Calculated properties

trigonal Al₅GaAs₆ (P31m), (101̄0)-oriented surface, 6.1 Å thick film by r2SCAN+D3(BJ)-ATM => ionization potential (IP) 5.7 eV
tetragonal ZrO₂ (zirconium(IV) oxide) (P4₂/nmc), (100)-oriented surface, 5.4 Å thick film by HSE => ionization potential (IP) 5.7 eV
monoclinic InS (indium(II) sulfide) (C2/m), nanosheet, 2 monolayers by DFT-LDA => ionization potential (IP) 6.0 eV
rhombohedral LaYGeI₂ (R3m), nanosheet, 3 monolayers by PBE+D3(BJ) (remark: doubtful) => ionization potential (IP) 4.8 eV
hexagonal zinc monosulfide, (101̄0)-oriented surface, 9.8 Å thick film by GGA-PBEsol => ionization potential (IP) 6.0 eV; vs measured: ZnS (phase not stated): ionisation energy 7.5 eV (photothreshold)
ordered AlS₀.₅Se₀.₅, nanosheet by HSE06+D3(BJ) => ionization potential (IP) 6.6 eV
Ga3P2As (Imm2), (010) surface, 11.8 Å film by SCAN => ionization potential (IP) 5.4 eV
ordered Sr₀.₂₅Ca₀.₇₅CdBr₄, nanosheet by HSE => ionization potential (IP) 8.3 eV